Formula; Space group; Case; Functional; Remark; Result
OH₂-for-Se substitution in a suspended 2H-WSe₂ monolayer; -; -; dielectric-dependent range-separated hybrid r²SCAN; "depends on the cell's size; the same atoms are lower as another defect; such values missed their lab check"; "(-/0) acceptor level above the valence band 2.41 eV; (-/0) acceptor level below the conduction band 0.17 eV; Fermi-level position of the 0/-1 charge-state transition, with the vacuum level as zero -3.36 eV"
tetragonal ordered Mg₀.₅Zn₀.₅Se; P-4m2; substitutional Si on the Zn site, alloy with ordered site occupancies; HSE06 hybrid DFT; the host's gap may be too narrow; "(0/2+) transition level above the valence band 1.95 eV; (0/2+) transition level below the conduction band 1.00 eV"
orthorhombic silicon carbodiimide nitride; Aea2; substitutional Se on the N site, at the 8b Wyckoff position with 1 C nearest neighbours, average distance 1.21 Å; HSE06 hybrid DFT; "the host's gap may be too narrow; this method missed its lab check"; "(0/+) donor level above the valence band 2.57 eV; (0/+) donor level below the conduction band 3.21 eV; (-/0) acceptor level above the valence band 3.63 eV; (-/0) acceptor level below the conduction band 2.16 eV"
Ge_i in amorphous ZrO₂; -; ground-state site in each structural model, averaged over models; r2SCAN meta-GGA; "not checked against measurements; a learned potential made the glass"; (2+/4+) transition level above the valence band 2.28 eV
α-alumina; -; substitutional Ga on the Al site adjacent to a H interstitial defect, net spin moment: 1 μB for charge -2, 0 μB for charge -3, metastable defect configuration for charge -2; HSE06 hybrid DFT; "it has rearranged away from the named sites; the pair isn't bound at some charges"; "(3-/2-) triple acceptor level above the valence band 7.19 eV; (3-/2-) triple acceptor level below the conduction band 0.92 eV"
α-Ga2O3; R-3c; Re on Ga's site; DD-RSH-CAM; "spin-orbit coupling matters here, and is left out; less sure for a partly filled d or f shell; the host's gap may be too wide"; "(3+/4+) transition level above the valence band 1.87 eV; (3+/4+) transition level below the conduction band 4.03 eV; (2+/3+) triple donor level above the valence band 2.29 eV; (2+/3+) triple donor level below the conduction band 3.60 eV; (+/2+) double donor level above the valence band 2.78 eV; (+/2+) double donor level below the conduction band 3.11 eV"
CuAu-I ordered InGaAs2; P-4m2; Ir on Ga's site, an ordered alloy, in its lowest form at each charge; r2SCAN meta-GGA; not checked against measurements; "(+/2+) double donor level above the valence band 0.06 eV; d(ET − EV)/dp, +2/+1 level -18 meV/GPa; pressure dependence of the (+2/+1) level depth below EC, d(EC − ET)/dP 114 meV/GPa"
cubic scandium oxide; -; substitutional F on the O site, μ_tot(q = +1) = 0 μB, μ_tot(q = 0) = 1 μB; HSE06 hybrid DFT; -; "(0/+) donor level above the valence band 5.28 eV; (0/+) donor level below the conduction band 0.43 eV"
tetragonal zirconia; -; substitutional Li on the Zr site; DD-RSH-CAM; -; "(2+/3+) triple donor level above the valence band 1.56 eV; (2+/3+) triple donor level below the conduction band 5.08 eV; (-/0) acceptor level above the valence band 2.23 eV; (-/0) acceptor level below the conduction band 4.41 eV"
ferroelectric lithium tantalate; R3c; substitutional Pb on the Ta site; G₀W₀@r²SCAN + r²SCAN relaxation energies; "spin-orbit coupling matters here, and is left out; a charge may not be stable; the host's gap is unsure; not converged with the cell's size; not checked against measurements"; (3-/-) transition level above the valence band 3.85 eV
magnesium aluminate spinel; Fd-3m; substitutional Ta on the Mg site; G₀W₀@r²SCAN + r²SCAN relaxation energies; "spin-orbit coupling matters here, and is left out; less sure for a partly filled d or f shell; an unsure finite-size correction; the host's gap may be too narrow; not converged with the cell's size; not checked against measurements"; (2+/3+) triple donor level above the valence band 4.42 eV
N on S's site in free-standing monolayer MoS2 (2H) under 2% biaxial compression; -; -; dielectric-dependent range-separated hybrid r²SCAN; "a charge is only barely stable; such values missed their lab check"; "(0/+) donor level above the valence band 0.10 eV; (0/+) donor level below the conduction band 2.91 eV; Fermi-level position of the +1/0 charge-state transition, with the vacuum level as zero -6.47 eV"
alpha-quartz silica; P3₂21; substitutional Zr on the Si site adjacent to substitutional Zr on the Si site, net spin moment: 0 μB for charge 0, 1 μB for charge -1, metastable defect configuration for charge 0; DD-r²SCAN; "the same atoms are lower as another defect; the pair isn't bound at some charges"; "(-/0) acceptor level above the valence band 8.61 eV; (-/0) acceptor level below the conduction band 1.97 eV"
gallium arsenide; -; substitutional S on the As site adjacent to a H interstitial defect, lowest-energy structure taken separately for each charge; HSE06 hybrid DFT; the pair may not be bound; "(0/2+) transition level above the valence band 0.33 eV; d(ET − EV)/dp, +2/0 level -29 meV/GPa; pressure dependence of the (+2/0) level depth below EC, d(EC − ET)/dP 147 meV/GPa"
cubic ordered In₀.₂₅Al₀.₇₅P; P-43m; substitutional Na on the In site, alloy with ordered site occupancies; HSE06 hybrid DFT; the host's gap may be too narrow; "(0/+) donor level above the valence band 0.25 eV; (0/+) donor level below the conduction band 2.15 eV; (-/0) acceptor level above the valence band 0.68 eV; (-/0) acceptor level below the conduction band 1.72 eV; (2-/-) double acceptor level above the valence band 1.09 eV; (2-/-) double acceptor level below the conduction band 1.31 eV"
phosphorus occupying one sulfur site in a single layer of 2H-WS₂ in vacuum with both in-plane lattice constants expanded by 2%; -; -; rev-vdW-DF2; such values missed their lab check; "(-/0) acceptor level above the valence band 0.51 eV; (-/0) acceptor level below the conduction band 0.94 eV; Fermi-level position of the 0/-1 charge-state transition, with the vacuum level as zero -5.36 eV"
4H-silicon carbide; -; substitutional Sc on the Si site adjacent to Si on the C site, lowest-energy structure taken separately for each charge; DD-r²SCAN; "its two charges lie on unlike sites or axes; not checked against measurements"; "(+/3+) transition level above the valence band 1.07 eV; d(ET − EV)/dp, +3/+1 level 22 meV/GPa; pressure dependence of the (+3/+1) level depth below EC, d(EC − ET)/dP -19 meV/GPa"
HfZrO4; Pc; Y on Zr's site next to a vacancy of O, on the O site with 1 Hf + 2 Zr neighbours at a mean 2.11 Å, net spin 0 μB at charge +1 and 1 μB at charge 0; DD-r²SCAN; -; "(0/+) donor level above the valence band 4.21 eV; (0/+) donor level below the conduction band 2.12 eV"
monoclinic tungsten trioxide; P2₁/c; substitutional Ir on the W site; DD-RSH-CAM; "spin-orbit coupling matters here, and is left out; less sure for a partly filled d or f shell"; "(3-/-) transition level above the valence band 2.75 eV; (3-/-) transition level below the conduction band 1.11 eV"
zircon-type ZrSiO₄; -; Mo interstitial defect; G₀W₀@r²SCAN + r²SCAN relaxation energies; "a lower state may be missing; less sure for a partly filled d or f shell; the host's gap may be too narrow; not converged with the cell's size; not checked against measurements"; "(0/+) donor level above the valence band 5.21 eV; (2-/0) transition level above the valence band 5.89 eV"
substitutional point defect Hf_B in an unsupported h-BN monolayer; -; -; dielectric-dependent range-separated hybrid r²SCAN; "depends on the cell's size; the electrons may not be bound; such values missed their lab check"; "(-/0) acceptor level above the valence band 7.12 eV; Fermi-level position of the 0/-1 charge-state transition, with the vacuum level as zero -0.72 eV"
zinc-blende GaSb; F-43m; Re on Ga's site; G₀W₀@r²SCAN + r²SCAN+rVV10 relaxation energies; "an unsure finite-size correction; spin-orbit coupling matters here, and is left out; less sure for a partly filled d or f shell; a charge may not be stable; not converged with the cell's size; not checked against measurements"; (-/0) acceptor level above the valence band 0.94 eV
tetragonal germanium dioxide; -; substitutional Ni on the Ge site; G₀W₀@r²SCAN + r²SCAN relaxation energies; "less sure for a partly filled d or f shell; the host's gap may be too narrow; not converged with the cell's size; not checked against measurements"; (-/0) acceptor level above the valence band 2.07 eV
cubic ordered Mg₀.₁₂₅Zn₀.₈₇₅Se; F-43m; substitutional Cr on the Mg site, alloy with ordered site occupancies; r²SCAN with HSE06 band edges; "less sure for a partly filled d or f shell; a charge may not be stable; the host's gap may be too narrow; this method missed its lab check"; "(+/2+) double donor level above the valence band 0.19 eV; (+/2+) double donor level below the conduction band 2.31 eV"